First-principles data

InAl4P4As (space group R3m) by r2SCAN → lowest zone-center optical phonon frequency (negative if imaginary) 51.85 cm⁻¹